Calculated properties

optB88-vdW//r2SCAN+rVV10 predicts that an inhibitor layer of acetylacetone (enol) (bound by Hacac + OH* → C5H7O2* + H2O) on Cu2O(100) with bridging OH at an areal density of 5.6/nm², standing in for copper's native oxide (1.43 nm² surface unit cell) (remark: r2SCAN+rVV10 missed its lab check on layers' densities and losses) has a θ_sat, until sites run out or further molecules gain over 0.5 eV less than the first of 2.8 molecules per nm².

rev-vdW-DF2 predicts that the reaction Ru(chd)(CO)3* → Ru(CO)3* + chd* on Ru(0001) precovered with 7.5 H per nm² (1.59 nm² cell, chd: 1,3-cyclohexadiene) (remark: this method missed its lab check on clean surfaces' barriers; DFT didn't follow the whole path; the clean surface's value is doubtful) has a difference in gas-referenced transition-state energy between the covered and clean surfaces (covered − clean) of 0.38 eV.

harmonic transition-state theory on rev-vdW-DF2 gives the decomposition of surface-bound SiH3SiH to surface-bound SiH3 and SiH on silicon-terminated TaSi2(10-12) (remark: this method missed its lab check on barriers) a log₁₀ of the forward rate constant k_f (s⁻¹) at 200 °C of 6.2, a log₁₀ of the forward rate constant k_f (s⁻¹) at 300 °C of 7.5, a log₁₀ of the forward rate constant k_f (s⁻¹) at 400 °C of 8.3 and a log₁₀(k_−1/s⁻¹), reverse step, per site with θ = 1 for each reacting adsorbate, T = 300 °C of 5.1.

ωB97M(2)//PBE0-D3(BJ) predicts that the gas-phase reaction Sn(OtBu)4 + H2O → Sn(OH)(OtBu)3 + tBuOH (remark: not checked against measurements; the barrier from the reactants' complex may be much higher) has a ΔH‡ (298 K), one step, relative to separated reactants of 13.1 kJ mol⁻¹.

ωB97X-D3(BJ) predicts that the gas-phase formation of Rh(CH2CHCH2)2Cl and CH3CHCH2 from Rh(CH2CHCH2)3 and HCl by protonolysis has a S(TS) − S(separated reactants) at 298 K and 1 bar on the singlet spin surface of -149.2 J/(mol K) and a ΔZPE‡ (singlet, relative to separated reactants) of 2.5 kJ mol⁻¹.

DFT (r2SCAN) gives compositionally disordered face-centered cubic Cu0.917Si0.083 a lattice parameter a of 3.583 Å, an average Cu-Cu bond length of 2.536 Å, a ⟨r_Cu-Si⟩, mean bond length of 2.516 Å and an average Si-Si bond length of 2.700 Å.

DFT (r2SCAN) gives S substituting for Si at the (112)[1-10] symmetric tilt grain boundary in C11b MoSi2 (1.22 solute atoms per nm²) (remark: not checked against measurements) an E_seg at the most stable site vs. the same site type in bulk MoSi2 (negative if bound) of -1.11 eV.

scalar-relativistic ωB97M-V predicts that the helium–cobalt neutral-atom pair in isolation (head-on approach along the lowest potential curve found, at the stated c.m. energy) (remark: not checked against measurements) has a distance of closest approach at 1000 eV of 0.2203 Å and a distance of closest approach at 3000 eV of 0.1198 Å.

r2SCAN+rVV10 predicts that antipolar orthorhombic (Pbca) Hf0.5Zr0.5O2 with Ce on 37.5% of the cation sites (stress-free, one quasi-random Ce12Hf10Zr10O64 cell) (remark: not checked against measurements) has a calculated electronic band gap (counting any defect levels) of 2.19 eV.

DFT (r2SCAN) predicts that boron on an indium site at an antiphase domain boundary lying on (110) in InP (F-43m) (after in-plane rigid-body translation from the ideal configuration, in the 0 charge state) has a Bader charge of B at the site nearest the fault plane of 0.25 e, a d_NN(B), site closest to fault plane of 2.05 Å, a net atomic charge of B from Bader analysis, far from the fault of 0.53 e, a distance between B and its closest neighboring atom, far from the fault of 2.081 Å and a V_rel (far from the fault) of -36.4 Å³.

RPBE//rev-vdW-DF2 gives the cleavage reaction N2H4(a) → 2 NH2(a) on the NH-covered Rh(111) facet (7.9 NH per square nanometre) (1.01 nm² surface supercell) (remark: the barrier may be too high, as the path starts above the reactants' lowest state; the layer rearranges into a higher form than its reference, and a lower one may exist; any barrier to entering the layer is left out) a transition-state energy referenced to the vapour-phase reactant of 1.58 eV.

r2SCAN+rVV10 gives monoclinic (P21/c) Hf0.5Zr0.5O2 with Sc on 6.25% of the cation sites, compensating vacancies on 1.56% of the O sites and uncompensated vacancies on 1.56% of the O sites (stress-free, one quasi-random Hf15Zr15Sc2O62 cell) an effective coordination number of Sc of 5.8, a mean interatomic distance from Sc to its bonded neighbors of 2.115 Å, an effective coordination number of Hf of 6.5, a mean interatomic distance from Hf to its bonded neighbors of 2.123 Å, an effective coordination number of Zr of 6.6 and a mean interatomic distance from Zr to its bonded neighbors of 2.137 Å.

rev-vdW-DF2 predicts that SiI2N(C(CH3)(NCH3))(CH3) adsorbed on Ni/Si-terminated NiSi(010) (axes b < a < c) has a shortest N-Si distance (adsorbate N, surface Si) of 1.76 Å, a shortest C-Si distance (adsorbate C, surface Si) of 1.98 Å, a shortest N-Ni distance (adsorbate N, surface Ni) of 2.19 Å, a shortest Si-Ni distance (adsorbate Si, surface Ni) of 2.21 Å, a shortest I-Si distance (adsorbate I, surface Si) of 2.73 Å and a longest intra-adsorbate C-N bond length of 1.56 Å.

transition-state theory on RPBE//r2SCAN+rVV10 gives the reaction GeCl4(g) → GeCl3* + Cl* (dissociative adsorption) at two bonded surface atoms (bare Si and bare Si) on otherwise hydrogen-terminated Si(110) surface (surface cell area 1.25 nm²) (remark: r2SCAN+rVV10 missed its lab check on barriers) a log10 r (r in s⁻¹ per free site), from the gas phase at 1 Torr and 400 °C of -2.7, a log10 r (r in s⁻¹ per free site), from the gas phase at 1 Torr and 600 °C of -1.6, a log10 r (r in s⁻¹ per free site), from the gas phase at 1 Torr and 800 °C of -0.9 and a log10 r (r in s⁻¹ per free site), from the gas phase at 1 Torr and 1000 °C of -0.4.

TASK on r2SCAN geometries gives InGaZnO4 (R3m) with Lu on 6.25% of the Zn sites (7.7×10²⁰ cm⁻³) (crystal with Ga and Zn in separate layers, periodic array of neutral dopants, at the undoped r2SCAN lattice, no spin-orbit coupling) (remark: not checked against measurements) an energy shift of the top of the valence band on doping, with the cores of the host atoms lined up of -0.080 eV, a spectral weight retained by the valence band edge of 87 %, a percentage contribution of lutetium to the valence band maximum (VBM) of 0.3 %, a conduction-band shift ΔE_c relative to the undoped crystal, aligned at the host cores of -0.032 eV, an unfolded spectral weight of the conduction band minimum of 99 % and a proportion of the CBM wavefunction residing on Lu of 0.7 %.

PBE0-D3(BJ)//ωB97X-D3(BJ) gives the dipolar dissociation (DD) channel e⁻ + ScOCl → O⁻ + [ScCl]⁺ + e⁻ (gas phase) (remark: not checked against measurements) a thermodynamic energy threshold E_thr at 0 K of 12.01 eV.

B2GP-PLYP-D3(BJ)//ωB97X-D3(BJ) gives the gas-phase dissociative electron attachment e⁻ + NiCl2(thf) → NiCl2⁻ + THF (thf: tetrahydrofuran) (remark: not checked against measurements) a thermodynamic energy threshold E_thr at 0 K of -2.27 eV.

r2SCAN-D4//ωB97X-D3(BJ) gives the dipolar dissociation (DD) channel e⁻ + BiI3 → I⁻ + [BiI2]⁺ + e⁻ (gas phase) (remark: not checked against measurements) a thermodynamic energy threshold E_thr at 0 K of 6.62 eV.

transition-state theory on HSE06-D3(BJ)//r2SCAN+rVV10 gives H2O adsorbed on a full inhibitor layer of butylphosphonic acid (bound by BuPO3H2 + OH* → PC4H10O3* + H2O; 3.3 per nm²) on amorphous HfO2 film surface with an areal OH density of 6.7/nm² (1.19 nm² surface unit cell) (remark: r2SCAN+rVV10 missed its lab check on layers' densities and losses; includes a rearrangement of the surface; one patch of a glass that a learned potential made) a k_B T² d ln k_des/dT for molecular desorption at 250 °C of 0.69 eV, a log10 of the rate constant for non-dissociative desorption in s⁻¹ at 150 °C of 8.9, a log10 of the rate constant for non-dissociative desorption in s⁻¹ at 250 °C of 10.5, a log10 of the rate constant for non-dissociative desorption in s⁻¹ at 350 °C of 11.5 and a log10 of the rate constant for non-dissociative desorption in s⁻¹ at 450 °C of 12.3.

LAK on r2SCAN geometries predicts that an O atom (neighbours Ga at 1.85 Å (which has 5 O), Ga at 1.87 Å (2 O), Ga at 1.96 Å (6 O); 2.94 Å from the defect) at an O vacancy holding one H (charge 0; as H on metal; the missing O was bonded to 3 Ga; nearest metals Ga at 1.6 Å, Ga at 1.8 Å, Ga at 2.3 Å, Ga at 3.4 Å and Ga at 3.5 Å) in amorphous gallium-zinc oxide (5:1 Ga:Zn) (remark: not checked against measurements; a learned potential made the glass; this form is never the stable one in HSE06) has a ¹⁷O isotropic hfcc of -54.3 MHz, an oxygen-17 principal hyperfine parameter A of smallest magnitude of -44.8 MHz, a principal ¹⁷O HFCC (middle in magnitude) of -45.3 MHz and a principal ¹⁷O HFCC (largest in magnitude) of -72.7 MHz.

r2SCAN ΔSCF on r2SCAN+rVV10 geometries gives an O atom (in C2F3O2; bonded to C, and to 3 Mg of the surface) of the adsorbed product of the step OH* + CF3COOH → O2CCF3* + H2O on hydroxylated MgO(111) surface with 13.1 bridging OH groups per nm² (adsorbed at an areal density of 1.09/nm²) (remark: not checked against measurements; the product may have lower forms) a ΔBE(O 1s) vs. O bonded to C in CF3COOH(g) of -3.75 eV, an initial-state contribution to the O 1s core-level shift relative to O bonded to C in gas-phase CF3COOH of -2.24 eV and a final-state component ΔE_final of the O 1s shift from O bonded to C in CF3COOH gas of -1.51 eV.

DFT (r2SCAN) predicts that Zn/Si co-substituted wurtzite GaN with cation-site fractions of 25% Zn and 25% Si (fully relaxed, single Ga24Zn12Si12N48 SQS, single domain) (remark: not checked against measurements) has an e33 of 0.73 C m⁻², an e31 of -0.35 C m⁻², an e15 of -0.25 C m⁻² and an e31,f of -0.54 C m⁻².

hybrid DFT (HSE06) predicts that an O vacancy (charge +1; the missing O was bonded to 2 In, 1 Ga and 1 Zn; nearest metals Ga at 1.9 Å, Zn at 2.0 Å, In at 2.2 Å, In at 2.3 Å and Ga at 3.7 Å) in amorphous InGaZnO4 (cooled at 270 K/ps) (remark: not checked against measurements; a learned potential made the glass; it may ionize in a larger cell) has a relative energy referenced to the average of the two adjacent charge states (if positive, not stable at any Fermi level) of 0.85 eV.

r2SCAN+rVV10 predicts that a surface Mo atom (bonded to 10 Mo, and to 2 C and W of the adsorbate; 0.1 Å above the adsorbate-free surface's top heavy atom) beside intact adsorbed W(CO)6 on bare Mo(110) (coverage 0.89 per nm²) (remark: partly dissociated, with a bond stretched by over 18%) has a Mo-Mo bond length (min) of 2.64 Å, a longest Mo-Mo bond distance of 3.31 Å, a distance from Mo to the nearest C atom of the adsorbate of 2.21 Å, a maximum bond length r_max(Mo–C_ads) of 2.26 Å and a surface–adsorbate Mo–W bond length of 2.70 Å.

r2SCAN on HSE06 geometries predicts that Co on Ga's site in beta-Ga2O3 (C2/m) (charge -1, spin 3/2, on the Ga site with 6 O at a mean 2.00 Å, about Cs symmetry, nucleus: Co with 6 O at 2.00 to 2.18 Å, part of the defect and with the most spin) (remark: transition-metal guests' couplings missed their lab check; the orbital term is left out, and may be large; in a test radical the isotropic part was over 25% off the all-electron value) has a ⁵⁹Co isotropic hyperfine parameter a of -149 MHz and an anisotropic ⁵⁹Co hyperfine parameter b (A∥ = a + 2b) of -24.0 MHz.

r2SCAN+rVV10 with HSE06 band edges predicts that interstitial Cl in 2H-WS2 (P63/mmc) (in the growth that favours it most, with chemical potentials relative to the elements of -1.2 eV for Cl) (remark: a lower state may be missing; not converged with the cell's size; not checked against measurements) has a formation energy in the +1 charge state with the Fermi level at the valence band maximum of 3.71 eV, a formation energy in the -1 charge state with the Fermi level at the valence band maximum of 4.52 eV and a formation energy with the Fermi level at midgap of 3.73 eV.

rev-vdW-DF2 gives h-BN (monolayer, free-standing), defect: C_N (remark: not checked against measurements) a formation energy when neutral (from graphite and N2 gas) of 4.37 eV.

DFT (r2SCAN) gives an In atom (bonded to 6 O; 3.87 Å from the defect) at an O vacancy (charge 0; the missing O was bonded to 3 In; nearest metals In at 1.5 Å, In at 1.9 Å, In at 2.9 Å, In at 3.5 Å and In at 3.7 Å) in amorphous In-Ga-Zn oxide (In:Ga:Zn = 4:1:1) (remark: not checked against measurements; a learned potential made the glass; the structure isn't a minimum in HSE06; with the core hole its sign may differ) an initial-state In 1s binding energy relative to the average for indium in the defect-free film of -0.31 eV and an In 1s binding energy shift in the initial-state approximation, relative to the same atom without the defect of 0.03 eV.

DFT (PBEsol) predicts that interstitial O (O_i) in NbAl3 (I4/mmm) (D0_22 structure) (remark: not checked against measurements) has an E_f − E_f,min for O sites, Al-rich limit bounded by zero native defect formation energy of 1.84 eV, an E_f − E_f,min for O sites, Nb-rich limit bounded by zero native defect formation energy of 0.00 eV and a defect formation energy relative to the lowest-energy O site, with chemical potentials halfway between their extremes of 0.30 eV.

HSE06 on r2SCAN geometries predicts that an O atom (bonded to 3 In and 1 Zn at 2.07 to 2.24 Å) in amorphous indium-zinc oxide (1:3 In:Zn) (non-defective cell, melt-quench realization 1) (remark: such values missed their lab check; a learned potential made the glass) has a ¹⁷O C_Q of 4.56 MHz.

DFT (r2SCAN) predicts that Ce on Y's site in cubic Y2O3 (Ia-3) (on the 8a site with 6 O neighbours at a mean 2.28 Å) has a net atomic charge of Ce from Bader analysis, defect charge state +1 of 2.35 e, a net atomic charge of Ce from Bader analysis, defect charge state 0 of 2.07 e and a net atomic charge of Ce from Bader analysis, defect charge state -1 of 1.72 e.

r2SCAN+rVV10 on rescaled r2SCAN geometries gives N at a vacancy trap site in Hf (P63/mmc) (vacancies in thermal equilibrium, N2 partial pressure of 1 bar, neglecting compound formation) (remark: not checked against measurements; a site further from the vacancy may bind it more; beyond the dilute limit, so only a formal value) a log₁₀ solubility of N (N/host atomic ratio) at 100 °C of 13.7, a log₁₀ solubility of N (N/host atomic ratio) at 400 °C of 6.0 and a log₁₀ solubility of N (N/host atomic ratio) at 800 °C of 2.5.